Calculations on the reaction O-ZnMe* + NH3 → O-Zn(NH2)* + CH4 (co-reactant's ligand exchange; following O-H* + ZnMe2 → O-ZnMe* + CH4; the grafted Zn is bonded to one O of the surface) on α-cristobalite SiO2(101) with 4.9 single silanols per nm² (1.63 nm² cell) with RPBE//r2SCAN+rVV10 (remark: r2SCAN+rVV10 missed its lab check on barriers) yield an intrinsic activation energy (adsorbed state to transition state) of 1.14 eV, an ETS relative to the separated reactants of 0.74 eV, a reverse barrier, transition-state energy minus that of an intermediate of 1.41 eV and an overall Ea (max. rise from any state to a later state, incl. desorption) of 1.14 eV.